First-principles data

* LiAlO2 (P41212): r²SCAN (remark: the crystal is unstable) energy change ΔE on splitting off solid Li$_2$O 0.98 eV per formula unit
* Li$_3$NbO$_4$ (P2/c): r²SCAN (remark: the crystal is unstable) energy change ΔE on splitting off solid Li$_2$O 1.05 eV per formula unit